Simulation summary

| compound | space group | theory | result |
|---|---|---|---|
| PbZr(BO3)2 | R-3c | r2SCAN | conduction-band density-of-states effective mass 5.5 m₀; effective density of states at the conduction band edge at 300 K 3.3e+20 cm⁻³; energy offset of the second conduction band from the first 0.00 eV; hole mass 3.2 m₀; density-of-states mass md* for holes 7.7 m₀; valence band effective density of states Nv at 300 K 5.4e+20 cm⁻³ |
| Rb₄RhO₄ | I4/m | r2SCAN | conduction-band density-of-states effective mass 27 m₀; effective density of states at the conduction band edge at 300 K 3.5e+21 cm⁻³; energy of the next same-spin conduction band above the lowest conduction band 0.00 eV; density-of-states mass md* for holes 24 m₀; valence band effective density of states Nv at 300 K 3e+21 cm⁻³; VB1–VB2 splitting in the spin channel of the VBM 0.06 eV |
| Ag₆Au₂Se₃S | C2 | r2SCAN | conduction-band density-of-states effective mass 0.20 m₀; effective density of states at the conduction band edge at 300 K 2.2e+18 cm⁻³; energy offset of the second conduction band from the first 0.47 eV; hole mass 0.94 m₀; density-of-states mass md* for holes 1.5 m₀; valence band effective density of states Nv at 300 K 4.6e+19 cm⁻³ |
| Tc(SO₄)₂ | C2/c | r²SCAN+rVV10 | conduction-band density-of-states effective mass 19 m₀; effective density of states at the conduction band edge at 300 K 2.1e+21 cm⁻³; energy of the next same-spin conduction band above the lowest conduction band 0.04 eV; hole mass 24 m₀; density-of-states mass md* for holes 21 m₀; valence band effective density of states Nv at 300 K 2.4e+21 cm⁻³ |
| Sr₈As₅H | I4̄ | r²SCAN+rVV10 | conduction-band density-of-states effective mass 3.0 m₀; effective density of states at the conduction band edge at 300 K 1.3e+20 cm⁻³; energy offset of the second conduction band from the first 0.22 eV; hole mass 1.1 m₀; density-of-states mass md* for holes 2.4 m₀; valence band effective density of states Nv at 300 K 9.3e+19 cm⁻³ |
| CsKCrO₄ | P2₁/m | r2SCAN | conduction-band density-of-states effective mass 17 m₀; effective density of states at the conduction band edge at 300 K 1.7e+21 cm⁻³; energy offset of the second conduction band from the first 0.00 eV; hole mass 7.0 m₀; density-of-states mass md* for holes 10 m₀; valence band effective density of states Nv at 300 K 8.1e+20 cm⁻³ |
| CoFeSb4O12 | Cmmm | r²SCAN+U | conduction-band density-of-states effective mass 0.28 m₀; effective density of states at the conduction band edge at 300 K 3.8e+18 cm⁻³; energy of the next same-spin conduction band above the lowest conduction band 2.07 eV; density-of-states mass md* for holes 22 m₀; valence band effective density of states Nv at 300 K 2.5e+21 cm⁻³; VB1–VB2 splitting in the spin channel of the VBM 0.86 eV |
| Ta₂Ir₂GaSb | I4̄2d | r2SCAN | conduction-band density-of-states effective mass 0.42 m₀; effective density of states at the conduction band edge at 300 K 6.9e+18 cm⁻³; energy offset of the second conduction band from the first 0.00 eV; hole mass 0.69 m₀; density-of-states mass md* for holes 1.2 m₀; valence band effective density of states Nv at 300 K 3.2e+19 cm⁻³ |
| C7H13CoN6 | P21/m | r²SCAN+rVV10 | conduction-band density-of-states effective mass 13 m₀; effective density of states at the conduction band edge at 300 K 1.2e+21 cm⁻³; energy offset of the second conduction band from the first 0.00 eV; hole mass 5.0 m₀; density-of-states mass md* for holes 6.5 m₀; valence band effective density of states Nv at 300 K 4.1e+20 cm⁻³ |
| ZnGaAsS | R3m | r2SCAN | conduction-band density-of-states effective mass 0.13 m₀; effective density of states at the conduction band edge at 300 K 1.2e+18 cm⁻³; energy offset of the second conduction band from the first 0.61 eV; hole mass 0.40 m₀; density-of-states mass md* for holes 1.0 m₀; valence band effective density of states Nv at 300 K 2.5e+19 cm⁻³ |
| K₂CuAs | Cmcm | r²SCAN+rVV10 | conduction-band density-of-states effective mass 0.50 m₀; effective density of states at the conduction band edge at 300 K 8.9e+18 cm⁻³; energy offset of the second conduction band from the first 0.22 eV; hole mass 2.8 m₀; density-of-states mass md* for holes 2.5 m₀; valence band effective density of states Nv at 300 K 1e+20 cm⁻³ |
| Rb2Pt(OH)6 | R-3 | r2SCAN | conduction-band density-of-states effective mass 2.3 m₀; effective density of states at the conduction band edge at 300 K 9e+19 cm⁻³; energy offset of the second conduction band from the first 0.72 eV; hole mass 9.7 m₀; density-of-states mass md* for holes 20 m₀; valence band effective density of states Nv at 300 K 2.3e+21 cm⁻³ |
| C16H15IN2 | P-1 | r²SCAN+rVV10 | conduction-band density-of-states effective mass 5.0 m₀; effective density of states at the conduction band edge at 300 K 2.8e+20 cm⁻³; energy offset of the second conduction band from the first 0.14 eV; hole mass 10 m₀; density-of-states mass md* for holes 10 m₀; valence band effective density of states Nv at 300 K 7.9e+20 cm⁻³ |
| K3NaCu2F9 | P-3m1 | r2SCAN | conduction-band density-of-states effective mass 13 m₀; effective density of states at the conduction band edge at 300 K 1.2e+21 cm⁻³; energy of the next same-spin conduction band above the lowest conduction band 0.00 eV; hole mass 19 m₀; density-of-states mass md* for holes 12 m₀; valence band effective density of states Nv at 300 K 1.1e+21 cm⁻³ |
| ZnAl₂Te₂Se₂ | P1 | r²SCAN+rVV10 | conduction-band density-of-states effective mass 0.32 m₀; effective density of states at the conduction band edge at 300 K 4.5e+18 cm⁻³; energy offset of the second conduction band from the first 0.20 eV; hole mass 0.73 m₀; density-of-states mass md* for holes 2.1 m₀; valence band effective density of states Nv at 300 K 7.8e+19 cm⁻³ |
| Ca₂YbAsCl₃ | P4/mmm | r²SCAN+rVV10 | conduction-band density-of-states effective mass 0.76 m₀; effective density of states at the conduction band edge at 300 K 1.7e+19 cm⁻³; energy offset of the second conduction band from the first 0.00 eV; hole mass 16 m₀; density-of-states mass md* for holes 14 m₀; valence band effective density of states Nv at 300 K 1.3e+21 cm⁻³ |
| CoMnO4 | C2/c | r²SCAN+U | conduction-band density-of-states effective mass 4.1 m₀; effective density of states at the conduction band edge at 300 K 2.1e+20 cm⁻³; energy of the next same-spin conduction band above the lowest conduction band 0.22 eV; hole mass 4.8 m₀; density-of-states mass md* for holes 9.1 m₀; valence band effective density of states Nv at 300 K 6.9e+20 cm⁻³ |
| ZnNiAs₂O₇ | P2₁/c | r²SCAN+U | conduction-band density-of-states effective mass 0.35 m₀; effective density of states at the conduction band edge at 300 K 5.3e+18 cm⁻³; energy of the next same-spin conduction band above the lowest conduction band 0.79 eV; hole mass 7.1 m₀; density-of-states mass md* for holes 4.6 m₀; valence band effective density of states Nv at 300 K 2.4e+20 cm⁻³ |
| RbKLi₂Te₂ | P4mm | r²SCAN+rVV10 | conduction-band density-of-states effective mass 0.27 m₀; effective density of states at the conduction band edge at 300 K 3.6e+18 cm⁻³; energy offset of the second conduction band from the first 0.47 eV; hole mass 1.1 m₀; density-of-states mass md* for holes 3.5 m₀; valence band effective density of states Nv at 300 K 1.6e+20 cm⁻³ |
| SrBi₂O₃(TeO₃) | R3 | r2SCAN | conduction-band density-of-states effective mass 4.8 m₀; effective density of states at the conduction band edge at 300 K 2.6e+20 cm⁻³; energy offset of the second conduction band from the first 0.51 eV; hole mass 1.6 m₀; density-of-states mass md* for holes 1.6 m₀; valence band effective density of states Nv at 300 K 5.2e+19 cm⁻³ |
| Sr₂CaS₃ | Immm | r²SCAN+rVV10 | conduction-band density-of-states effective mass 1.0 m₀; effective density of states at the conduction band edge at 300 K 2.5e+19 cm⁻³; energy offset of the second conduction band from the first 0.70 eV; hole mass 0.92 m₀; density-of-states mass md* for holes 1.8 m₀; valence band effective density of states Nv at 300 K 5.8e+19 cm⁻³ |
| Zn₂FeNpO₆ | P1̄ | r²SCAN+U | conduction-band density-of-states effective mass 2.4 m₀; effective density of states at the conduction band edge at 300 K 9.5e+19 cm⁻³; energy of the next same-spin conduction band above the lowest conduction band 0.21 eV; spin splitting between the conduction band edges 0.26 eV; hole mass 6.6 m₀; density-of-states mass md* for holes 3.7 m₀ |
| Li₃Ce₂NpS₆ | C2/m | r2SCAN | conduction-band density-of-states effective mass 1.2 m₀; effective density of states at the conduction band edge at 300 K 3.2e+19 cm⁻³; energy of the next same-spin conduction band above the lowest conduction band 0.00 eV; density-of-states mass md* for holes 24 m₀; valence band effective density of states Nv at 300 K 2.9e+21 cm⁻³; VB1–VB2 splitting in the spin channel of the VBM 0.02 eV |
| MgInVO₄ | P4₁22 | r²SCAN+U | conduction-band density-of-states effective mass 0.47 m₀; effective density of states at the conduction band edge at 300 K 8.2e+18 cm⁻³; energy of the next same-spin conduction band above the lowest conduction band 0.28 eV; hole mass 9.7 m₀; density-of-states mass md* for holes 13 m₀; valence band effective density of states Nv at 300 K 1.2e+21 cm⁻³ |
| K2YNb5O15 | P4/mbm | r2SCAN | conduction-band density-of-states effective mass 2.8 m₀; effective density of states at the conduction band edge at 300 K 1.2e+20 cm⁻³; energy offset of the second conduction band from the first 0.00 eV; hole mass 4.4 m₀; density-of-states mass md* for holes 6.3 m₀; valence band effective density of states Nv at 300 K 4e+20 cm⁻³ |
| Li₃MnFe₂(BO₃)₃ | P1 | r²SCAN+U | conduction-band density-of-states effective mass 0.66 m₀; effective density of states at the conduction band edge at 300 K 1.3e+19 cm⁻³; energy of the next same-spin conduction band above the lowest conduction band 0.49 eV; density-of-states mass md* for holes 26 m₀; valence band effective density of states Nv at 300 K 3.4e+21 cm⁻³; VB1–VB2 splitting in the spin channel of the VBM 0.02 eV |
| Na₅TaS₄Br₂ | Amm2 | r²SCAN+rVV10 | conduction-band density-of-states effective mass 2.2 m₀; effective density of states at the conduction band edge at 300 K 8e+19 cm⁻³; energy offset of the second conduction band from the first 0.02 eV; hole mass 1.4 m₀; density-of-states mass md* for holes 2.6 m₀; valence band effective density of states Nv at 300 K 1.1e+20 cm⁻³ |
| C₁₀H₁₂Br₂O₂ | P1̄ | r²SCAN+rVV10 | conduction-band density-of-states effective mass 5.3 m₀; effective density of states at the conduction band edge at 300 K 3e+20 cm⁻³; energy offset of the second conduction band from the first 0.02 eV; hole mass 3.6 m₀; density-of-states mass md* for holes 3.2 m₀; valence band effective density of states Nv at 300 K 1.4e+20 cm⁻³ |
| Na₅Gd₄Si₄O₁₆F | I4̄ | r2SCAN | conduction-band density-of-states effective mass 48 m₀; effective density of states at the conduction band edge at 300 K 8.4e+21 cm⁻³; energy of the next same-spin conduction band above the lowest conduction band 0.00 eV; hole mass 12 m₀; density-of-states mass md* for holes 13 m₀; valence band effective density of states Nv at 300 K 1.1e+21 cm⁻³ |
| CuF₂·2H₂O | C2/m | r²SCAN+rVV10 | conduction-band density-of-states effective mass 21 m₀; effective density of states at the conduction band edge at 300 K 2.4e+21 cm⁻³; energy of the next same-spin conduction band above the lowest conduction band 2.74 eV; hole mass 18 m₀; density-of-states mass md* for holes 15 m₀; valence band effective density of states Nv at 300 K 1.5e+21 cm⁻³ |
| Y₃AgO₆ | P1̄ | r2SCAN | conduction-band density-of-states effective mass 2.2 m₀; effective density of states at the conduction band edge at 300 K 8.1e+19 cm⁻³; energy offset of the second conduction band from the first 4.13 eV; hole mass 2.0 m₀; density-of-states mass md* for holes 7.6 m₀; valence band effective density of states Nv at 300 K 5.2e+20 cm⁻³ |
| Cu₃O₂Cl₂ | P1̄ | r²SCAN+rVV10 | conduction-band density-of-states effective mass 3.1 m₀; effective density of states at the conduction band edge at 300 K 1.4e+20 cm⁻³; energy of the next same-spin conduction band above the lowest conduction band 0.44 eV; hole mass 3.1 m₀; density-of-states mass md* for holes 8.7 m₀; valence band effective density of states Nv at 300 K 6.5e+20 cm⁻³ |